Calculated properties

Q: What does HSE06 give for the Ba_{Hf}–S_{O} pair in monoclinic HfO2 (space group P21/c, No. 14) (in its lowest form at each charge) (remark: its two charges lie on unlike sites or axes; not checked against measurements)?
A: The ε(+2/0) − E_VBM at ΔV/V = -1.5% (hydrostatic) is 2.316 eV, the ε(+2/0) − E_VBM at ΔV/V = +1.5% (hydrostatic) is 2.317 eV, the Fermi level above EV at which the stable charge state changes between +2 and 0, with -2% biaxial strain in the (001) plane is 2.410 eV, the Fermi level above EV at which the stable charge state changes between +2 and 0, with +2% biaxial strain in the (001) plane is 2.290 eV, the ε(+2/0) − E_VBM under [100] uniaxial stress at -1% strain is 2.334 eV and the ε(+2/0) − E_VBM under [100] uniaxial stress at +1% strain is 2.295 eV.

Q: What does HSE06 give for the point defect Te_{O} in bixbyite In2O3 (space group Ia-3, No. 206) (in its lowest form at each charge) (remark: not checked against measurements)?
A: The ε(+2/0) − E_VBM at ΔV/V = -1.5% (hydrostatic) is 2.213 eV, the ε(+2/0) − E_VBM at ΔV/V = +1.5% (hydrostatic) is 2.166 eV, the ε(+2/0) − E_VBM at -2% (001) biaxial strain, lowest-energy orientation is 2.249 eV, the ε(+2/0) − E_VBM at +2% (001) biaxial strain, lowest-energy orientation is 2.165 eV, the thermodynamic transition level (+2/0) relative to the valence band maximum, uniaxial stress along [110] giving -1% strain, energetically preferred orientation is 2.195 eV and the thermodynamic transition level (+2/0) relative to the valence band maximum, uniaxial stress along [110] giving +1% strain, energetically preferred orientation is 2.174 eV.

Q: What does HSE06 give for the point defect Rh_{Ge} in α-Ge (in its lowest form at each charge)?
A: The ε(+1/0) − E_VBM at ΔV/V = -1.5% (hydrostatic) is 0.320 eV, the ε(+1/0) − E_VBM at ΔV/V = +1.5% (hydrostatic) is 0.323 eV, the ε(+1/0) − E_VBM at -2% (001) biaxial strain, lowest-energy orientation is 0.103 eV, the ε(+1/0) − E_VBM at +2% (001) biaxial strain, lowest-energy orientation is 0.086 eV, the thermodynamic transition level (+1/0) relative to the valence band maximum, uniaxial stress along [110] giving -1% strain, energetically preferred orientation is 0.226 eV and the thermodynamic transition level (+1/0) relative to the valence band maximum, uniaxial stress along [110] giving +1% strain, energetically preferred orientation is 0.220 eV.

Q: What does HSE06 give for the Hf_{La}–Sr_{La} pair in hexagonal La2O3 (in its lowest form at each charge) (remark: the supercell may bias an open shell's anisotropy; unreliable, as a carrier is only weakly bound; depends on the cell's size; not checked against measurements)?
A: The ε(-1/-2) − E_VBM at ΔV/V = -1.5% (hydrostatic) is 5.031 eV, the ε(-1/-2) − E_VBM at ΔV/V = +1.5% (hydrostatic) is 4.948 eV, the Fermi level above EV at which the stable charge state changes between -1 and -2, with -2% biaxial strain in the (001) plane is 5.098 eV, the Fermi level above EV at which the stable charge state changes between -1 and -2, with +2% biaxial strain in the (001) plane is 4.755 eV, the thermodynamic transition level (-1/-2) relative to the valence band maximum, uniaxial stress along [100] giving -1% strain, energetically preferred orientation is 4.969 eV and the thermodynamic transition level (-1/-2) relative to the valence band maximum, uniaxial stress along [100] giving +1% strain, energetically preferred orientation is 4.964 eV.

Task: estimate the HSE06 result for the Ca_{Ga}–Zr_{Ga} pair in β-Ga2O3 (in its lowest form at each charge) (remark: the supercell may bias an open shell's anisotropy; not checked against measurements).
Answer: ε(+1/0) − E_VBM at ΔV/V = -1.5% (hydrostatic) 0.501 eV, ε(+1/0) − E_VBM at ΔV/V = +1.5% (hydrostatic) 0.512 eV, Fermi level above EV at which the stable charge state changes between +1 and 0, with +2% biaxial strain in the (001) plane 0.407 eV, ε(+1/0) − E_VBM under [100] uniaxial stress at -1% strain 0.497 eV and ε(+1/0) − E_VBM under [100] uniaxial stress at +1% strain 0.494 eV

Q: What does HSE06 give for the C_{i}–F_{i} pair in 4H-SiC (space group P63mc, No. 186) (in its lowest form at each charge) (remark: not checked against measurements)?
A: The ε(-2/-3) − E_VBM at ΔV/V = -1.5% (hydrostatic) is 3.058 eV, the ε(-2/-3) − E_VBM at ΔV/V = +1.5% (hydrostatic) is 2.949 eV, the Fermi level above EV at which the stable charge state changes between -2 and -3, with -2% biaxial strain in the (001) plane is 2.979 eV, the Fermi level above EV at which the stable charge state changes between -2 and -3, with +2% biaxial strain in the (001) plane is 2.843 eV, the thermodynamic transition level (-2/-3) relative to the valence band maximum, uniaxial stress along [100] giving -1% strain, energetically preferred orientation is 2.829 eV and the thermodynamic transition level (-2/-3) relative to the valence band maximum, uniaxial stress along [100] giving +1% strain, energetically preferred orientation is 2.929 eV.

Task: estimate the HSE06 result for the S_{P}–Vac_{Ga} pair in zinc-blende GaP (space group F-43m, No. 216) (in its lowest form at each charge) (remark: the spin is unsure; not checked against measurements).
Answer: ε(0/-1) − E_VBM at ΔV/V = -1.5% (hydrostatic) 0.537 eV, ε(0/-1) − E_VBM at ΔV/V = +1.5% (hydrostatic) 0.564 eV, ε(0/-1) − E_VBM at +2% (001) biaxial strain, lowest-energy orientation 0.437 eV, thermodynamic transition level (0/-1) relative to the valence band maximum, uniaxial stress along [110] giving -1% strain, energetically preferred orientation 0.481 eV and thermodynamic transition level (0/-1) relative to the valence band maximum, uniaxial stress along [110] giving +1% strain, energetically preferred orientation 0.533 eV

Q: What does HSE06 give for As on N's site next to Cd on Ga's site in wurtzite GaN (space group P63mc) (in its lowest form at each charge) (remark: the pair may not be bound; its two charges lie on unlike sites or axes; not checked against measurements)?
A: The ε(0/-1) − E_VBM at ΔV/V = -1.5% (hydrostatic) is 1.617 eV, the ε(0/-1) − E_VBM at ΔV/V = +1.5% (hydrostatic) is 1.560 eV, the Fermi level above EV at which the stable charge state changes between 0 and -1, with -2% biaxial strain in the (001) plane is 1.788 eV, the Fermi level above EV at which the stable charge state changes between 0 and -1, with +2% biaxial strain in the (001) plane is 1.286 eV, the thermodynamic transition level (0/-1) relative to the valence band maximum, uniaxial stress along [100] giving -1% strain, energetically preferred orientation is 1.616 eV and the thermodynamic transition level (0/-1) relative to the valence band maximum, uniaxial stress along [100] giving +1% strain, energetically preferred orientation is 1.580 eV.

Task: estimate the HSE06 result for Al on Si's site next to Mg on Si's site in α-quartz SiO2 (space group P3221) (in its lowest form at each charge) (remark: the pair may not be bound; the supercell may bias an open shell's anisotropy; depends on the cell's size; its two charges lie on unlike sites or axes; not checked against measurements).
Answer: ε(-1/-2) − E_VBM at ΔV/V = -1.5% (hydrostatic) 3.366 eV, ε(-1/-2) − E_VBM at ΔV/V = +1.5% (hydrostatic) 3.426 eV, Fermi level above EV at which the stable charge state changes between -1 and -2, with -2% biaxial strain in the (001) plane 3.264 eV, Fermi level above EV at which the stable charge state changes between -1 and -2, with +2% biaxial strain in the (001) plane 3.536 eV, thermodynamic transition level (-1/-2) relative to the valence band maximum, uniaxial stress along [100] giving -1% strain, energetically preferred orientation 3.390 eV and thermodynamic transition level (-1/-2) relative to the valence band maximum, uniaxial stress along [100] giving +1% strain, energetically preferred orientation 3.429 eV

Q: What does HSE06 give for the N_{O}–Na_{Zn} pair in wurtzite ZnO (in its lowest form at each charge) (remark: its two charges lie on unlike sites or axes; not checked against measurements)?
A: The ε(+2/-1) − E_VBM at ΔV/V = -1.5% (hydrostatic) is 1.003 eV, the ε(+2/-1) − E_VBM at ΔV/V = +1.5% (hydrostatic) is 1.175 eV, the Fermi level above EV at which the stable charge state changes between +2 and -1, with -2% biaxial strain in the (001) plane is 0.972 eV, the Fermi level above EV at which the stable charge state changes between +2 and -1, with +2% biaxial strain in the (001) plane is 1.233 eV, the thermodynamic transition level (+2/-1) relative to the valence band maximum, uniaxial stress along [100] giving -1% strain, energetically preferred orientation is 1.061 eV and the thermodynamic transition level (+2/-1) relative to the valence band maximum, uniaxial stress along [100] giving +1% strain, energetically preferred orientation is 1.101 eV.

Q: What does HSE06 give for the As_{Si}–Pt_{Si} pair in c-Si (in its lowest form at each charge)?
A: The ε(+1/0) − E_VBM at ΔV/V = -1.5% (hydrostatic) is 0.608 eV, the ε(+1/0) − E_VBM at ΔV/V = +1.5% (hydrostatic) is 0.603 eV, the ε(+1/0) − E_VBM at -2% (001) biaxial strain, lowest-energy orientation is 0.460 eV, the ε(+1/0) − E_VBM at +2% (001) biaxial strain, lowest-energy orientation is 0.340 eV, the thermodynamic transition level (+1/0) relative to the valence band maximum, uniaxial stress along [110] giving -1% strain, energetically preferred orientation is 0.501 eV and the thermodynamic transition level (+1/0) relative to the valence band maximum, uniaxial stress along [110] giving +1% strain, energetically preferred orientation is 0.579 eV.

Task: estimate the HSE06 result for Mg on B's site next to interstitial H in BN (space group F-43m) (in its lowest form at each charge) (remark: not checked against measurements).
Answer: ε(0/-2) − E_VBM at ΔV/V = -1.5% (hydrostatic) 4.868 eV, ε(0/-2) − E_VBM at ΔV/V = +1.5% (hydrostatic) 4.762 eV, ε(0/-2) − E_VBM at -2% (001) biaxial strain, lowest-energy orientation 4.798 eV, ε(0/-2) − E_VBM at +2% (001) biaxial strain, lowest-energy orientation 4.512 eV, thermodynamic transition level (0/-2) relative to the valence band maximum, uniaxial stress along [110] giving -1% strain, energetically preferred orientation 4.790 eV and thermodynamic transition level (0/-2) relative to the valence band maximum, uniaxial stress along [110] giving +1% strain, energetically preferred orientation 4.737 eV

Task: estimate the HSE06 result for the point defect Au_{In} in ZB InP (in its lowest form at each charge).
Answer: ε(-1/-2) − E_VBM at ΔV/V = -1.5% (hydrostatic) 0.848 eV, ε(-1/-2) − E_VBM at ΔV/V = +1.5% (hydrostatic) 0.823 eV, ε(-1/-2) − E_VBM at -2% (001) biaxial strain, lowest-energy orientation 0.849 eV, ε(-1/-2) − E_VBM at +2% (001) biaxial strain, lowest-energy orientation 0.820 eV, thermodynamic transition level (-1/-2) relative to the valence band maximum, uniaxial stress along [110] giving -1% strain, energetically preferred orientation 0.828 eV and thermodynamic transition level (-1/-2) relative to the valence band maximum, uniaxial stress along [110] giving +1% strain, energetically preferred orientation 0.832 eV

Q: What does HSE06 give for La on Hf's site next to a vacancy of O in HfSiO4 (space group I41/amd) (in its lowest form at each charge) (remark: not checked against measurements)?
A: The ε(+1/-1) − E_VBM at ΔV/V = -1.5% (hydrostatic) is 3.689 eV, the ε(+1/-1) − E_VBM at ΔV/V = +1.5% (hydrostatic) is 3.725 eV, the Fermi level above EV at which the stable charge state changes between +1 and -1, with -2% biaxial strain in the (001) plane is 3.753 eV, the Fermi level above EV at which the stable charge state changes between +1 and -1, with +2% biaxial strain in the (001) plane is 3.679 eV, the thermodynamic transition level (+1/-1) relative to the valence band maximum, uniaxial stress along [100] giving -1% strain, energetically preferred orientation is 3.702 eV and the thermodynamic transition level (+1/-1) relative to the valence band maximum, uniaxial stress along [100] giving +1% strain, energetically preferred orientation is 3.696 eV.

Q: What does HSE06 give for the point defect Cr_{Al} in rhombohedral LaAlO3 (space group R-3c, No. 167) (in its lowest form at each charge) (remark: rough, as the host's stress is far from linear; the supercell may bias an open shell's anisotropy; not checked against measurements)?
A: The ε(+2/+1) − E_VBM at ΔV/V = -1.5% (hydrostatic) is 0.461 eV, the ε(+2/+1) − E_VBM at ΔV/V = +1.5% (hydrostatic) is 0.447 eV, the Fermi level above EV at which the stable charge state changes between +2 and +1, with +2% biaxial strain in the (001) plane is 0.350 eV, the thermodynamic transition level (+2/+1) relative to the valence band maximum, uniaxial stress along [100] giving -1% strain, energetically preferred orientation is 0.376 eV and the thermodynamic transition level (+2/+1) relative to the valence band maximum, uniaxial stress along [100] giving +1% strain, energetically preferred orientation is 0.425 eV.

Task: estimate the HSE06 result for Cr on Ge's site in rutile GeO2 (space group P42/mnm) (in its lowest form at each charge) (remark: the supercell may bias an open shell's anisotropy; not checked against measurements).
Answer: ε(0/-1) − E_VBM at ΔV/V = -1.5% (hydrostatic) 1.639 eV, ε(0/-1) − E_VBM at ΔV/V = +1.5% (hydrostatic) 1.492 eV, Fermi level above EV at which the stable charge state changes between 0 and -1, with -2% biaxial strain in the (001) plane 1.718 eV, Fermi level above EV at which the stable charge state changes between 0 and -1, with +2% biaxial strain in the (001) plane 1.458 eV, ε(0/-1) − E_VBM under [100] uniaxial stress at -1% strain 1.589 eV and ε(0/-1) − E_VBM under [100] uniaxial stress at +1% strain 1.552 eV

Q: What does HSE06 give for the B_{C}–Ge_{C} pair in cubic diamond (C) (in its lowest form at each charge) (remark: the pair may not be bound)?
A: The ε(0/-1) − E_VBM at ΔV/V = -1.5% (hydrostatic) is 1.606 eV, the ε(0/-1) − E_VBM at ΔV/V = +1.5% (hydrostatic) is 1.572 eV, the ε(0/-1) − E_VBM at -2% (001) biaxial strain, lowest-energy orientation is 1.514 eV, the ε(0/-1) − E_VBM at +2% (001) biaxial strain, lowest-energy orientation is 1.320 eV, the thermodynamic transition level (0/-1) relative to the valence band maximum, uniaxial stress along [110] giving -1% strain, energetically preferred orientation is 1.593 eV and the thermodynamic transition level (0/-1) relative to the valence band maximum, uniaxial stress along [110] giving +1% strain, energetically preferred orientation is 1.555 eV.

Q: What does HSE06 give for the Y_{Zr}–Vac_{O} pair in HfZrO4 (space group Pc, No. 7) (an ordered alloy, in its lowest form at each charge) (remark: the supercell may bias an open shell's anisotropy; not checked against measurements)?
A: The ε(+2/+1) − E_VBM at ΔV/V = -1.5% (hydrostatic) is 0.422 eV, the ε(+2/+1) − E_VBM at ΔV/V = +1.5% (hydrostatic) is 0.452 eV, the Fermi level above EV at which the stable charge state changes between +2 and +1, with -2% biaxial strain in the (001) plane is 0.429 eV, the Fermi level above EV at which the stable charge state changes between +2 and +1, with +2% biaxial strain in the (001) plane is 0.450 eV, the ε(+2/+1) − E_VBM under [100] uniaxial stress at -1% strain is 0.470 eV and the ε(+2/+1) − E_VBM under [100] uniaxial stress at +1% strain is 0.404 eV.

Task: estimate the HSE06 result for B on Si's site next to P on Si's site in Si2N2O (space group Cmc21) (in its lowest form at each charge) (remark: the supercell may bias an open shell's anisotropy; its two charges lie on unlike sites or axes; not checked against measurements).
Answer: ε(+1/0) − E_VBM at ΔV/V = -1.5% (hydrostatic) 0.353 eV, ε(+1/0) − E_VBM at ΔV/V = +1.5% (hydrostatic) 0.104 eV, ε(+1/0) − E_VBM under [100] uniaxial stress at -1% strain 0.412 eV and ε(+1/0) − E_VBM under [100] uniaxial stress at +1% strain 0.029 eV

Task: estimate the HSE06 result for the Ca_{Y}–Ge_{Y} pair in bixbyite Y2O3 (in its lowest form at each charge) (remark: the supercell may bias an open shell's anisotropy; its two charges lie on unlike sites or axes; not checked against measurements).
Answer: ε(+1/0) − E_VBM at ΔV/V = -1.5% (hydrostatic) 0.936 eV, ε(+1/0) − E_VBM at ΔV/V = +1.5% (hydrostatic) 0.982 eV, ε(+1/0) − E_VBM at -2% (001) biaxial strain, lowest-energy orientation 0.913 eV, ε(+1/0) − E_VBM at +2% (001) biaxial strain, lowest-energy orientation 0.909 eV, thermodynamic transition level (+1/0) relative to the valence band maximum, uniaxial stress along [110] giving -1% strain, energetically preferred orientation 0.957 eV and thermodynamic transition level (+1/0) relative to the valence band maximum, uniaxial stress along [110] giving +1% strain, energetically preferred orientation 0.946 eV